DFT results

[PBE] h-ScN (P6₃/mmc), N-site C (CN), 1 in 16: substitutional energy = 4.02 eV